DFT-PBEsol gives the (010) surface of BaRuCoO5 [C2/c] (9.3 Å film) an electronic DOS in a window of about ±0.2 eV centered on the Fermi energy of 0.537 states/eV per atom, a spin polarization P close to the Fermi level of -55.80 % and a largest atomic spin magnetic moment of 2.368 μB.